Nb2RuNiSi2 (space group R-3m) by vdW-DF-cx => formation energy per atom -0.11 eV per atom
HgMnTe$_2$ (space group Cm, No. 8) by DFT (PBEsol) => formation energy per atom -0.04 eV per atom